crystal  system  functional  remark  ionisation energy of occupied level 27, counted from the highest, degenerate levels grouped [eV]  ionisation energy of occupied level 28, counted from the highest, degenerate levels grouped [eV]
gaseous Hguan  name: N,N'-diisopropyl-N'',N''-dimethylguanidine  G0W0@ωB97X-D3(BJ)//ωB97X-D3(BJ)  not checked against measurements  27.9  29.9